Computed values

An O atom (bonded to 1 Ga and 3 Zn; 3.28 Å from the defect) at an O vacancy (charge +2; the missing O was bonded to 2 In, 1 Ga and 1 Zn; nearest metals In at 2.3 Å, Zn at 2.4 Å, In at 2.4 Å, Ga at 2.7 Å and Zn at 3.2 Å) in a-InGaZnO₄ model prepared by cooling at 3 K/ps was studied in HSE06 on r2SCAN geometries (remark: such values missed their lab check; a learned potential made the glass), where its quadrupole coupling C_Q of ¹⁷O equals 2.94 MHz.